Relaxed structures from a DFT study of vanadium (V, which isn't a vacancy) on Si's site next to interstitial F in SiC (P63mc)

They can include metastable forms and reference structures, such as a clean host or a free molecule. Learned potentials proposed many of the starting structures, and made any amorphous part.

A periodic cell (C200FSi199V, charge -2, net moment 2 μB), relaxed in HSE06:
401
Lattice="15.3642 0 0 -7.6821 13.3058 0 0 0 20.1129" pbc="T T T"
Si 3.069 0 0.002
Si 6.145 -0.001 0.002
Si 9.222 0 0.002
Si 1.528 2.662 0.005
Si 4.606 2.663 0.003
Si 7.685 2.663 0.003
Si 10.763 2.662 0.005
Si 3.073 5.328 0.001
Si 6.145 5.324 0.001
Si 9.218 5.328 0.001
Si 1.537 7.982 0.004
Si 4.608 7.983 0
Si 7.683 7.983 0
Si 10.754 7.982 0.004
Si -3.077 10.642 0.002
Si 0.003 10.642 0.002
Si 3.073 10.641 0.001
Si 6.145 10.642 -0.001
Si 9.218 10.641 0.001
Si 4.612 13.299 -0.001
Si 7.679 13.299 -0.001
C 13.828 2.497 1.826
C 0.168 5.354 1.791
C 12.123 5.354 1.791
C -1.537 8.077 1.823
C 3.073 0 1.887
C 6.145 0.002 1.887
C 9.218 0 1.887
C 1.541 2.647 1.887
C 10.75 2.647 1.887
C 4.611 2.66 1.888
C 7.68 2.66 1.888
C 3.111 5.323 1.886
C 6.145 5.322 1.886
C 9.18 5.323 1.886
C -4.62 8 1.884
C 1.546 8 1.884
C 4.612 7.984 1.885
C 7.679 7.984 1.885
C -6.145 10.641 1.886
C 3.072 10.641 1.886
C 6.145 10.638 1.884
C -3.083 10.662 1.886
C 0.01 10.662 1.886
C 4.594 13.274 1.884
C 7.697 13.274 1.884
Si -0.011 1.751 2.503
Si 3.069 1.773 2.513
Si 6.145 1.774 2.514
Si 9.222 1.773 2.513
Si 12.302 1.751 2.503
V -1.537 4.415 2.503
Si 1.559 4.438 2.493
Si 4.618 4.438 2.514
Si 7.673 4.438 2.514
Si 10.732 4.438 2.493
Si -3.054 7.083 2.514
Si -0.02 7.083 2.514
Si 3.067 7.1 2.512
Si 6.145 7.097 2.512
Si 9.224 7.1 2.512
Si -4.612 9.752 2.513
Si -1.537 9.779 2.496
Si 1.538 9.752 2.513
Si 4.608 9.756 2.511
Si 7.683 9.756 2.511
Si -6.143 12.408 2.513
Si -3.077 12.423 2.514
Si 0.004 12.423 2.514
Si 3.07 12.408 2.513
Si 6.145 12.413 2.509
F -1.537 6.215 3.139
C 0 1.763 4.409
C 3.073 1.774 4.408
C 6.145 1.775 4.408
C 9.218 1.774 4.408
C 12.291 1.763 4.409
C 1.542 4.436 4.403
C 4.612 4.436 4.409
C 7.679 4.436 4.409
C 10.749 4.436 4.403
C 3.085 7.101 4.411
C 6.145 7.097 4.408
C 9.206 7.101 4.411
C -4.619 9.769 4.412
C -1.537 9.769 4.401
C 1.545 9.769 4.412
C 4.611 9.759 4.407
C 7.68 9.759 4.407
C -6.146 12.419 4.409
C -3.074 12.423 4.408
C 0.001 12.423 4.408
C 3.073 12.419 4.409
C 6.145 12.416 4.407
C -3.135 7.136 4.457
C 0.061 7.136 4.457
C -1.537 4.386 4.586
Si 0 0.002 5.025
Si 3.071 0.002 5.025
Si 6.145 0.001 5.024
Si 9.22 0.002 5.025
Si 12.291 0.002 5.025
Si 1.529 2.665 5.017
Si 4.607 2.662 5.024
Si 7.684 2.662 5.024
Si 10.762 2.665 5.017
Si -3.068 5.322 5.049
Si -0.005 5.322 5.049
Si 3.068 5.323 5.022
Si 6.145 5.323 5.026
Si 9.223 5.323 5.022
Si -1.537 7.987 5.03
Si 4.612 7.983 5.026
Si 7.679 7.983 5.026
Si -6.148 10.649 5.027
Si -3.073 10.644 5.022
Si 0 10.644 5.022
Si 3.074 10.649 5.027
Si 6.145 10.646 5.025
Si 13.828 2.647 5.061
Si 1.561 7.999 5.052
Si 10.73 7.999 5.052
C 3.072 0.001 6.915
C 6.145 0.001 6.914
C 9.219 0.001 6.915
C 1.535 2.662 6.914
C 4.609 2.662 6.915
C 7.682 2.662 6.915
C 10.756 2.662 6.914
C 0.015 5.33 6.948
C 3.075 5.325 6.917
C 6.145 5.324 6.916
C 9.216 5.325 6.917
C 12.276 5.33 6.948
C -1.537 7.99 6.927
C 1.553 7.994 6.941
C 4.612 7.986 6.918
C 7.679 7.986 6.918
C 10.738 7.994 6.941
C -3.074 10.646 6.915
C 0.001 10.646 6.915
C 3.076 10.646 6.919
C 6.145 10.645 6.917
C 9.215 10.646 6.919
C 4.61 13.302 6.919
C 7.681 13.302 6.919
C 13.828 2.632 6.957
Si 1.533 0.889 7.54
Si 4.608 0.888 7.539
Si 7.683 0.888 7.539
Si 10.758 0.889 7.54
Si -0.004 3.548 7.547
Si 6.145 3.549 7.539
Si 12.295 3.548 7.547
Si 3.069 3.55 7.538
Si 9.222 3.55 7.538
Si -1.537 6.21 7.546
Si 4.609 6.211 7.541
Si 7.682 6.211 7.541
Si -3.076 8.871 7.545
Si 0.003 8.871 7.545
Si 6.145 8.871 7.543
Si -4.61 11.532 7.54
Si -1.537 11.531 7.539
Si 1.537 11.532 7.54
Si 4.609 11.533 7.543
Si 7.682 11.533 7.543
Si 13.828 0.877 7.56
Si 1.541 6.215 7.555
Si 10.75 6.215 7.555
Si 3.079 8.875 7.553
Si 9.212 8.875 7.553
C 1.535 0.887 9.436
C 4.609 0.888 9.434
C 7.682 0.888 9.434
C 10.756 0.887 9.436
C 0.001 3.547 9.444
C 3.073 3.549 9.435
C 6.145 3.549 9.434
C 9.218 3.549 9.435
C 12.29 3.547 9.444
C -1.537 6.212 9.443
C 1.542 6.213 9.448
C 4.61 6.211 9.437
C 7.681 6.211 9.437
C 10.749 6.213 9.448
C -3.075 8.873 9.441
C 0.001 8.873 9.441
C 3.078 8.874 9.445
C 6.145 8.872 9.438
C 9.213 8.874 9.445
C -4.61 11.532 9.436
C -1.537 11.533 9.435
C 1.537 11.532 9.436
C 4.609 11.531 9.438
C 7.681 11.531 9.438
C 13.828 0.878 9.451
Si 3.072 0.001 10.054
Si 6.145 0.001 10.053
Si 9.219 0.001 10.054
Si 1.536 2.662 10.056
Si 4.608 2.662 10.053
Si 7.682 2.662 10.053
Si 10.755 2.662 10.056
Si 13.828 2.659 10.057
Si -3.074 5.323 10.056
Si 0.001 5.323 10.056
Si 3.074 5.323 10.058
Si 6.145 5.323 10.054
Si 9.217 5.323 10.058
Si -4.612 7.986 10.059
Si -1.537 7.984 10.057
Si 1.539 7.986 10.059
Si 4.611 7.984 10.058
Si 7.68 7.984 10.058
Si -6.147 10.646 10.058
Si -3.073 10.646 10.055
Si 0 10.646 10.055
Si 3.074 10.646 10.058
Si 6.145 10.645 10.056
Si -7.682 13.304 10.06
Si 4.608 13.304 10.06
C 0.002 -0.001 11.946
C 3.073 0.001 11.941
C 6.145 0.001 11.94
C 9.218 0.001 11.941
C 12.289 -0.001 11.946
C -1.537 2.66 11.944
C 1.538 2.661 11.943
C 4.61 2.661 11.94
C 7.681 2.661 11.94
C 10.753 2.661 11.943
C -3.074 5.323 11.944
C 0 5.323 11.944
C 3.075 5.321 11.944
C 6.145 5.322 11.941
C 9.216 5.321 11.944
C -4.61 7.985 11.945
C -1.537 7.985 11.943
C 1.537 7.985 11.945
C 4.61 7.983 11.944
C 7.681 7.983 11.944
C -6.146 10.646 11.943
C -3.073 10.647 11.942
C -0.001 10.647 11.942
C 3.073 10.646 11.943
C 6.145 10.645 11.943
Si 0 1.774 12.571
Si 3.073 1.774 12.571
Si 6.145 1.774 12.57
Si 9.218 1.774 12.571
Si 12.29 1.774 12.571
Si -1.537 4.435 12.571
Si 1.536 4.435 12.571
Si 4.61 4.434 12.57
Si 7.681 4.434 12.57
Si 10.755 4.435 12.571
Si -3.073 7.097 12.571
Si -0.001 7.097 12.571
Si 3.073 7.096 12.571
Si 6.145 7.096 12.572
Si 9.218 7.096 12.571
Si -4.609 9.759 12.571
Si -1.537 9.759 12.571
Si 1.536 9.759 12.571
Si 4.609 9.758 12.572
Si 7.682 9.758 12.572
Si -6.144 12.419 12.572
Si -3.073 12.42 12.57
Si -0.001 12.42 12.57
Si 3.071 12.419 12.572
Si 6.145 12.419 12.572
C 0.001 1.773 14.46
C 3.074 1.774 14.461
C 6.145 1.774 14.462
C 9.217 1.774 14.461
C 12.29 1.773 14.46
C -1.537 4.435 14.459
C 1.537 4.435 14.46
C 4.611 4.433 14.459
C 7.68 4.433 14.459
C 10.754 4.435 14.46
C -3.073 7.097 14.459
C 0 7.097 14.459
C 3.074 7.096 14.459
C 6.145 7.095 14.462
C 9.217 7.096 14.459
C -4.609 9.76 14.459
C -1.537 9.759 14.46
C 1.536 9.76 14.459
C 4.609 9.758 14.462
C 7.682 9.758 14.462
C -6.143 12.418 14.461
C -3.072 12.42 14.461
C -0.001 12.42 14.461
C 3.07 12.418 14.461
C 6.145 12.418 14.461
Si 0.002 -0.001 15.082
Si 3.074 0.001 15.085
Si 6.145 0.001 15.086
Si 9.217 0 15.085
Si 12.289 -0.001 15.082
Si -1.537 2.66 15.082
Si 1.537 2.661 15.084
Si 4.609 2.661 15.086
Si 7.682 2.661 15.086
Si 10.754 2.661 15.084
Si -3.073 5.322 15.085
Si -0.001 5.322 15.085
Si 3.074 5.32 15.081
Si 6.145 5.321 15.085
Si 9.217 5.32 15.081
Si -4.61 7.985 15.079
Si -1.537 7.984 15.084
Si 1.536 7.985 15.079
Si 4.609 7.983 15.084
Si 7.682 7.983 15.084
Si -6.145 10.645 15.084
Si -3.073 10.646 15.084
Si -0.001 10.646 15.084
Si 3.071 10.645 15.084
Si 6.145 10.644 15.085
C 3.073 0 16.969
C 6.145 0 16.97
C 9.218 0 16.969
C 1.538 2.659 16.964
C 4.609 2.661 16.97
C 7.682 2.661 16.97
C 10.753 2.659 16.964
C 13.828 2.656 16.959
C 0.002 5.322 16.963
C 3.077 5.32 16.959
C 6.145 5.321 16.967
C 9.213 5.32 16.959
C 12.289 5.322 16.963
C -4.612 7.988 16.954
C -1.537 7.986 16.964
C 1.539 7.988 16.954
C 4.61 7.983 16.966
C 7.681 7.983 16.966
C -6.145 10.644 16.966
C -3.073 10.648 16.965
C 0 10.648 16.965
C 3.072 10.644 16.966
C 6.145 10.643 16.967
C -7.679 13.302 16.961
C 4.605 13.302 16.961
Si 1.535 0.887 17.6
Si 4.609 0.887 17.602
Si 7.682 0.887 17.602
Si 10.756 0.887 17.6
Si 13.828 0.878 17.589
Si -0.001 3.545 17.598
Si 3.071 3.549 17.601
Si 6.145 3.548 17.602
Si 9.22 3.549 17.601
Si 12.292 3.545 17.598
Si -1.537 6.21 17.605
Si 1.543 6.214 17.586
Si 4.609 6.209 17.599
Si 7.682 6.209 17.599
Si 10.748 6.214 17.586
Si -3.077 8.871 17.594
Si 0.004 8.871 17.594
Si 3.072 8.87 17.599
Si 6.145 8.869 17.6
Si 9.219 8.87 17.599
Si -4.61 11.532 17.6
Si -1.537 11.531 17.601
Si 1.536 11.532 17.6
Si 4.608 11.53 17.599
Si 7.683 11.53 17.599
C 1.535 0.884 19.488
C 4.609 0.887 19.492
C 7.682 0.887 19.492
C 10.755 0.884 19.488
C 13.828 0.862 19.46
C -0.002 3.538 19.474
C 3.072 3.549 19.491
C 6.145 3.548 19.491
C 9.219 3.549 19.491
C 12.292 3.538 19.475
C -1.537 6.211 19.485
C 1.556 6.221 19.453
C 4.613 6.21 19.486
C 7.678 6.21 19.486
C 10.734 6.221 19.453
C -3.083 8.877 19.473
C 0.009 8.877 19.473
C 3.075 8.871 19.485
C 6.145 8.869 19.488
C 9.215 8.871 19.485
C -4.612 11.533 19.488
C -1.537 11.532 19.491
C 1.538 11.533 19.488
C 4.608 11.525 19.486
C 7.683 11.525 19.486
Si 13.828 2.634 20.11
Si 0.027 5.323 20.098
Si 12.264 5.323 20.098
Si -1.537 7.999 20.099

A periodic cell (C200FSi199V), relaxed in DD-r2SCAN (15.1% exact exchange):
401
Lattice="15.3472 0 0 -7.6736 13.2911 0 0 0 20.0951" pbc="T T T"
Si -0.001 0.001 -0.001
Si 3.07 0 -0.002
Si 6.139 0 -0.001
Si 12.276 0.001 -0.002
Si -1.536 2.659 0
Si 1.533 2.658 -0.001
Si 7.676 2.656 -0.001
Si -0.002 5.317 -0.002
Si -4.6 7.974 -0.001
Si -3.069 10.633 -0.001
Si -0.002 10.634 -0.002
C 6.078 5.229 1.817
C 9.288 5.271 1.821
C 7.719 8.072 1.817
C 0 0.002 1.884
C 3.07 -0.001 1.882
C 6.138 -0.001 1.883
C 12.277 0.001 1.883
C 4.596 2.644 1.882
C 7.677 2.648 1.88
C 10.752 2.642 1.882
C -1.533 2.658 1.884
C 1.533 2.657 1.884
C -3.051 5.317 1.882
C -0.001 5.317 1.883
C 3.049 5.317 1.882
C -4.593 7.977 1.88
C -1.533 7.977 1.882
C 1.526 7.977 1.882
C 4.562 7.999 1.867
C -6.13 10.647 1.882
C -3.069 10.635 1.883
C -0.002 10.634 1.882
C 3.063 10.639 1.882
C 6.128 10.65 1.882
C 1.533 13.289 1.882
Si -0.001 1.773 2.512
Si 3.064 1.766 2.513
Si 6.145 1.771 2.514
Si 9.208 1.77 2.513
Si 12.28 1.768 2.512
Si -1.53 4.431 2.512
Si 1.523 4.429 2.512
Si 4.564 4.41 2.509
Si 7.696 4.433 2.518
Si 10.77 4.415 2.496
Si -3.067 7.09 2.513
Si -0.006 7.089 2.512
Si 3.047 7.084 2.517
V 6.141 7.088 2.503
Si 9.217 7.068 2.518
Si -4.6 9.743 2.514
Si -1.536 9.748 2.512
Si 1.53 9.75 2.512
Si 4.597 9.769 2.517
Si 7.671 9.792 2.509
Si -6.136 12.413 2.513
Si -3.068 12.404 2.512
Si -0.001 12.405 2.512
Si 3.066 12.41 2.512
Si 6.135 12.416 2.512
F 7.682 6.198 3.137
C 0 1.772 4.403
C 3.067 1.77 4.403
C 6.135 1.761 4.407
C 9.213 1.76 4.406
C 12.28 1.77 4.403
C -1.532 4.429 4.403
C 1.532 4.43 4.403
C 4.594 4.423 4.402
C 7.678 4.356 4.448
C 10.753 4.425 4.396
C -3.056 7.091 4.406
C -0.002 7.088 4.403
C 3.052 7.092 4.406
C 9.275 7.121 4.448
C -1.534 9.748 4.403
C 1.532 9.748 4.404
C -4.596 9.756 4.407
C 4.593 9.761 4.406
C 7.675 9.759 4.402
C -6.138 12.409 4.403
C -3.07 12.405 4.404
C 0 12.404 4.404
C 3.069 12.407 4.403
C 6.138 12.408 4.403
C 6.082 7.121 4.465
Si 0 0.002 5.024
Si 3.07 0 5.025
Si 12.277 0.002 5.025
Si 4.603 2.65 5.025
Si -1.535 2.658 5.023
Si 1.533 2.657 5.024
Si 10.744 2.656 5.022
Si -3.067 5.317 5.022
Si -0.002 5.316 5.025
Si 3.063 5.315 5.027
Si 6.138 5.281 5.039
Si 9.222 5.308 5.038
Si -1.531 7.976 5.026
Si 1.522 7.978 5.027
Si 4.556 8.003 5.043
Si 7.704 7.994 5.039
Si -6.132 10.638 5.025
Si -3.066 10.637 5.026
Si -0.002 10.634 5.025
Si 3.061 10.642 5.027
Si 6.137 10.639 5.027
Si -1.537 13.286 5.026
Si 1.536 13.287 5.026
Si 7.676 2.62 5.052
Si -4.57 7.992 5.052
C 0 0 6.908
C 3.07 0 6.909
C 12.277 0 6.909
C 7.674 2.641 6.931
C -1.535 2.658 6.908
C 1.534 2.658 6.908
C 4.604 2.656 6.91
C 10.743 2.657 6.909
C -3.068 5.317 6.909
C 0 5.317 6.909
C 3.068 5.317 6.909
C 6.136 5.313 6.918
C 9.214 5.313 6.92
C -4.589 7.983 6.931
C -1.532 7.976 6.912
C 1.532 7.976 6.911
C 4.593 7.981 6.922
C 7.675 7.979 6.918
C -6.137 10.634 6.91
C -3.067 10.634 6.912
C 0 10.633 6.91
C 3.067 10.635 6.911
C 6.138 10.634 6.909
C -1.535 13.288 6.912
C 1.534 13.288 6.912
Si 1.535 0.886 7.536
Si 4.605 0.884 7.538
Si 7.674 0.877 7.55
Si 10.742 0.886 7.538
Si 13.812 0.887 7.536
Si -0.001 3.544 7.536
Si 3.069 3.543 7.537
Si 6.14 3.536 7.544
Si 9.209 3.539 7.543
Si 12.277 3.545 7.536
Si -1.535 6.203 7.538
Si 1.533 6.203 7.538
Si 4.6 6.204 7.54
Si 7.677 6.201 7.539
Si 10.748 6.204 7.543
Si -3.062 8.865 7.55
Si -0.001 8.862 7.54
Si 3.061 8.866 7.547
Si 6.136 8.864 7.54
Si 9.216 8.864 7.544
Si -4.602 11.52 7.538
Si -1.535 11.519 7.54
Si 1.533 11.519 7.54
Si 4.602 11.52 7.538
Si 7.674 11.52 7.537
C 1.535 0.886 9.426
C 4.604 0.885 9.428
C 7.673 0.881 9.436
C 10.742 0.885 9.428
C 13.812 0.886 9.426
C 0 3.545 9.426
C 3.069 3.544 9.427
C 6.138 3.543 9.431
C 9.209 3.543 9.432
C 12.278 3.544 9.427
C -1.534 6.203 9.428
C 1.534 6.203 9.427
C 4.603 6.203 9.428
C 7.674 6.202 9.428
C 10.745 6.203 9.432
C -3.065 8.863 9.436
C 0 8.861 9.43
C 3.066 8.863 9.433
C 6.138 8.861 9.428
C 9.209 8.862 9.431
C -4.603 11.519 9.428
C -1.534 11.519 9.43
C 1.534 11.519 9.43
C 4.603 11.519 9.427
C 7.674 11.519 9.427
Si 0 0.001 10.047
Si 3.069 0 10.048
Si 12.277 0 10.047
Si -1.535 2.658 10.047
Si 1.534 2.658 10.047
Si 4.603 2.657 10.049
Si 10.744 2.658 10.049
Si -3.068 5.316 10.049
Si 0 5.317 10.047
Si 3.068 5.316 10.048
Si 6.139 5.316 10.048
Si 9.209 5.316 10.049
Si 4.603 7.976 10.049
Si 7.674 7.975 10.048
Si -6.139 10.634 10.049
Si 6.139 10.634 10.048
Si 7.674 2.656 10.05
Si -4.602 7.976 10.05
Si -1.533 7.975 10.051
Si 1.533 7.975 10.05
Si -3.068 10.634 10.052
Si 0 10.633 10.05
Si 3.068 10.634 10.05
Si -1.535 13.289 10.052
Si 1.535 13.29 10.051
C 0 0.001 11.93
C 3.069 0 11.931
C 6.138 -0.001 11.934
C 9.209 -0.001 11.934
C 12.278 0 11.931
C -1.535 2.658 11.93
C 1.534 2.658 11.93
C 4.603 2.658 11.932
C 7.673 2.658 11.933
C 10.744 2.658 11.932
C -3.069 5.316 11.932
C 0 5.316 11.931
C 3.069 5.316 11.931
C 6.138 5.317 11.931
C 9.208 5.317 11.932
C -4.604 7.975 11.933
C -1.534 7.975 11.934
C 1.534 7.975 11.933
C 4.603 7.975 11.931
C 7.673 7.975 11.931
C -6.139 10.634 11.932
C -3.07 10.634 11.934
C 0 10.633 11.933
C 3.069 10.634 11.933
C 6.139 10.634 11.931
Si 0 1.772 12.559
Si 3.068 1.772 12.559
Si 6.138 1.772 12.56
Si 9.209 1.772 12.56
Si 12.278 1.772 12.559
Si -1.534 4.43 12.559
Si 1.534 4.43 12.558
Si 4.604 4.43 12.558
Si 7.674 4.43 12.559
Si 10.743 4.43 12.559
Si -3.069 7.088 12.56
Si 0 7.088 12.561
Si 3.068 7.088 12.558
Si 6.139 7.089 12.558
Si 9.208 7.089 12.559
Si -4.604 9.748 12.56
Si -1.535 9.747 12.561
Si 1.534 9.747 12.56
Si 4.604 9.748 12.558
Si 7.673 9.747 12.558
Si -6.139 12.406 12.559
Si -3.07 12.406 12.562
Si 0 12.405 12.561
Si 3.07 12.406 12.561
Si 6.139 12.406 12.558
C 0 1.772 14.449
C 3.068 1.772 14.448
C 6.137 1.772 14.448
C 9.209 1.772 14.448
C 12.279 1.772 14.448
C -1.534 4.43 14.448
C 1.533 4.43 14.448
C 4.603 4.43 14.447
C 7.673 4.43 14.447
C 10.743 4.43 14.448
C -3.069 7.088 14.448
C -0.001 7.088 14.449
C 3.068 7.088 14.447
C 6.138 7.089 14.447
C 9.208 7.089 14.447
C -4.605 9.748 14.448
C 1.534 9.747 14.45
C 4.604 9.748 14.447
C 7.673 9.748 14.447
C -6.14 12.406 14.448
C 3.07 12.406 14.449
C 6.139 12.407 14.448
C -1.535 9.747 14.45
C -3.071 12.406 14.45
C -0.001 12.405 14.45
Si 0 0.001 15.07
Si 3.068 0.001 15.07
Si 6.138 0 15.07
Si 9.208 0.001 15.07
Si 12.278 0.001 15.069
Si -1.535 2.658 15.07
Si 1.534 2.658 15.07
Si 4.602 2.658 15.067
Si 7.673 2.657 15.066
Si 10.744 2.658 15.068
Si -3.069 5.316 15.068
Si -0.001 5.316 15.069
Si 3.067 5.316 15.066
Si 6.138 5.316 15.066
Si 9.209 5.316 15.067
Si -4.603 7.976 15.066
Si -1.535 7.975 15.07
Si 1.533 7.975 15.068
Si 4.602 7.976 15.063
Si 7.673 7.975 15.066
Si -6.139 10.635 15.067
Si -3.07 10.634 15.07
Si -0.001 10.633 15.07
Si 3.069 10.634 15.068
Si 6.139 10.635 15.066
C 7.673 2.656 16.946
C 10.745 2.657 16.95
C -3.067 5.316 16.95
C 3.066 5.316 16.949
C 6.137 5.316 16.949
C 9.21 5.316 16.949
C -4.602 7.976 16.946
C 4.6 7.977 16.945
C 7.673 7.976 16.949
C 6.138 10.637 16.949
C -0.001 0.001 16.954
C 3.068 0.001 16.954
C 6.138 0 16.953
C 9.208 0 16.953
C 12.278 0.001 16.953
C -1.535 2.658 16.954
C 1.534 2.658 16.954
C 4.601 2.657 16.95
C -0.001 5.316 16.953
C -1.535 7.975 16.953
C 1.532 7.975 16.952
C -6.139 10.636 16.95
C -3.07 10.634 16.953
C -0.001 10.633 16.954
C 3.068 10.635 16.952
Si 1.534 0.886 17.583
Si 4.604 0.885 17.581
Si 7.673 0.885 17.581
Si 10.743 0.886 17.581
Si 13.812 0.887 17.583
Si -0.001 3.545 17.583
Si 3.069 3.544 17.58
Si 6.139 3.539 17.571
Si 9.208 3.54 17.575
Si 12.277 3.545 17.582
Si -1.535 6.203 17.581
Si 1.532 6.203 17.58
Si 4.598 6.204 17.568
Si 7.675 6.202 17.575
Si 10.747 6.205 17.575
Si -3.069 8.862 17.581
Si -0.002 8.862 17.581
Si 3.065 8.863 17.575
Si 6.134 8.865 17.568
Si 9.213 8.863 17.571
Si -4.604 11.52 17.581
Si -1.536 11.52 17.582
Si 1.533 11.52 17.581
Si 4.603 11.521 17.58
Si 7.673 11.52 17.58
C 1.534 0.886 19.473
C 4.603 0.885 19.471
C 7.672 0.884 19.469
C 10.743 0.884 19.47
C 13.812 0.886 19.473
C 0 3.545 19.473
C 3.069 3.545 19.472
C 6.138 3.534 19.458
C 9.209 3.534 19.457
C 12.277 3.545 19.472
C -1.533 6.204 19.47
C 1.532 6.204 19.47
C 4.593 6.207 19.454
C 7.676 6.201 19.466
C 10.752 6.207 19.457
C -3.069 8.863 19.469
C -0.002 8.862 19.471
C 3.063 8.865 19.465
C 6.129 8.868 19.454
C 9.216 8.867 19.458
C -4.603 11.52 19.471
C -1.536 11.519 19.472
C 1.533 11.52 19.471
C 4.602 11.521 19.47
C 7.673 11.519 19.472
Si 6.125 5.31 20.049
Si 7.672 7.99 20.049
Si 9.207 0 20.093
Si 4.603 2.655 20.091
Si 10.743 2.655 20.093
Si -3.067 5.319 20.093
Si 3.063 5.317 20.09
Si 9.23 5.304 20.073
Si -1.536 7.976 20.093
Si 1.53 7.976 20.091
Si 4.598 7.978 20.066
Si -6.136 10.636 20.091
Si 3.066 10.636 20.091
Si 6.135 10.638 20.09
